With r2SCAN, we obtain for Zr4Ga2Al9Si (Pmmm) an absorption of a small sphere in water (400 to 700 nm) of 10 μm²/μm³ and an absorption of a small sphere in water (700 to 1350 nm) of 4.5 μm²/μm³.
With r2SCAN, we obtain for TiVMoCo (F-43m) an absorption of a small sphere in water (400 to 700 nm) of 7.5 μm²/μm³ and an absorption of a small sphere in water (700 to 1350 nm) of 2.7 μm²/μm³.
Calculations on GaPdTa (I4mm) with r2SCAN yield an absorption of a small sphere in water (400 to 700 nm) of 12 μm²/μm³ and an absorption of a small sphere in water (700 to 1350 nm) of 4.4 μm²/μm³.
With r2SCAN, we obtain for YSc2MgPt4 (R-3m) an absorption of a small sphere in water (400 to 700 nm) of 29 μm²/μm³ and an absorption of a small sphere in water (700 to 1350 nm) of 4.3 μm²/μm³.
With r2SCAN, we obtain for Ba2Ir2As2N (P-1) an absorption of a small sphere in water (400 to 700 nm) of 17 μm²/μm³ and an absorption of a small sphere in water (700 to 1350 nm) of 8.2 μm²/μm³.
Calculations on EuPtGe (P213) with r2SCAN yield an absorption of a small sphere in water (400 to 700 nm) of 16 μm²/μm³ and an absorption of a small sphere in water (700 to 1350 nm) of 5.8 μm²/μm³.
With r2SCAN, we obtain for HfRh₃Sc₂ (P4/mmm) an absorption of a small sphere in water (400 to 700 nm) of 20 μm²/μm³ and an absorption of a small sphere in water (700 to 1350 nm) of 7.7 μm²/μm³.
With r2SCAN, we obtain for ScMgTl2 (P4/mmm) an absorption of a small sphere in water (400 to 700 nm) of 16 μm²/μm³ and an absorption of a small sphere in water (700 to 1350 nm) of 3.2 μm²/μm³.
With r²SCAN+rVV10, we obtain for CaInSb (I4/mmm) an absorption of a small sphere in water (400 to 700 nm) of 17 μm²/μm³ and an absorption of a small sphere in water (700 to 1350 nm) of 4.3 μm²/μm³.
With r2SCAN, we obtain for Y3CuAl5 (P-62m) an absorption of a small sphere in water (400 to 700 nm) of 14 μm²/μm³ and an absorption of a small sphere in water (700 to 1350 nm) of 4.6 μm²/μm³.
Calculations on Pt₂Ta (Cmcm) with r2SCAN yield an absorption of a small sphere in water (400 to 700 nm) of 5.3 μm²/μm³ and an absorption of a small sphere in water (700 to 1350 nm) of 3.5 μm²/μm³.
With r2SCAN, we obtain for CuAlTiS4 (Imma) an absorption of a small sphere in water (400 to 700 nm) of 13 μm²/μm³ and an absorption of a small sphere in water (700 to 1350 nm) of 4.7 μm²/μm³.